DFT results

| crystal | symmetry | system | method | cell volume per atom [A^3/atom] |
|---|---|---|---|---|
| Ti<sub>3</sub>Mo<sub>3</sub>Co<sub>7</sub> | R3m, no. 160 | -0.75% (11-20) biaxial strain | r²SCAN | 12 |